Simulation summary

## Co3Ru4Cu5 (#156)
r²SCAN+rVV10 results
net magnetization: 0.54 μB/atom

## Nd2FeCoO6 (#123)
PBEsol results
net magnetization: 1.04 μB/atom

## Ir3Fe (#63), ε_biax = +1% in the (001) plane
HSE06 results
net magnetization: 0.00 μB/atom

## MnBAsO (#26), P = 12 GPa
HSE06 results
net magnetization: 0.02 μB/atom

## CrGa (#227), at the lattice parameters of CrAl
r²SCAN+SOC results
net magnetization: 0.00 μB/atom

## MgSc5Mn3Ni3 (#44)
HSE06 results
net magnetization: 1.17 μB/atom

## H6VO3F3 (#160)
r²SCANh results
net magnetization: 0.15 μB/atom

## Ru3Co2 (#139), +2.4% [001] uniaxial strain
PBEsol results
remark: doubtful
net magnetization: 0.46 μB/atom

## MgVRh2 (#225)
PBEsol results
net magnetization: 0.15 μB/atom

## C6H15Cl3CuN2O (#33), P = 1.5 GPa
LDA results
remark: doubtful: the run may have ended in a false, metastable or unconverged electronic or spin state
net magnetization: 0.00 μB/atom

## Sc3FeSe6 (#148)
PBEsol+SOC results
net magnetization: 0.39 μB/atom

## PdNiF6 (#148), UUDD spin arrangement
LDA+U results
net magnetization: 0.00 μB/atom
measured: PdNiF6 (LiSbF6 type, R-3): saturation moment per atom = 0.177 μB (4.2 K, magnetization vs 1/H)